Crystal & Space group & Case & Functional & Result \\
\hline
SrO2 & Cmcm & +2.25% uniaxial strain along [001] & r2SCAN+D3(BJ) & E(ε) − E(0) 4.076 meV atom⁻¹; σ (uniaxial, tension positive) 3.280 GPa \\
ordered ZnS$_{0.5}$Te$_{0.5}$ & R3m & biaxial ε$_{∥}$ = +2%, (10$\bar{1}$0) plane & Stillinger-Weber (force field) & E(ε) − E(0) 8.225 meV atom⁻¹; average of the two in-plane principal stresses (tension taken as positive) 2.610 GPa \\
ZrMo$_{2}$O$_{8}$ & C2/c & +1% [100] uniaxial strain & PET-MAD-S 1.6 (machine-learned potential) & E(ε) − E(0) 0.295 meV atom⁻¹; σ (uniaxial, tension positive) 0.792 GPa \\
Al$_{2}$NP & Pmc2$_{1}$ & biaxial ε$_{∥}$ = -3%, (010) plane & r2SCAN & E(ε) − E(0) 21.71 meV atom⁻¹; average of the two in-plane principal stresses (tension taken as positive) -7.919 GPa \\